{"compound": "rhombohedral actinium cadmium bismuth oxide AcCd₂BiO₆", "space_group": "R3", "system": "R3-ordered, unlike-pair fraction 62%", "method": "B1WC", "remark": "doubtful: it includes the strain energy of another functional's geometry", "E − E(R3 order, 71% unlike pairs) [meV atom⁻¹]": -1.636}
{"compound": "SrLa2SnO6", "space_group": "R3", "system": "R3 order with 40% unlike pairs", "method": "mBEEF", "remark": "doubtful: it includes the strain energy of another functional's geometry", "E − E(R3 order, 71% unlike pairs) [meV atom⁻¹]": 14.52}